Sr2HfTiO6 [P4cc, #103] | r2SCAN | net magnetic moment μ 0.0 μB/atom
ScNbC2 [P63/mmc, #194] | r2SCAN | net magnetic moment μ 0.0 μB/atom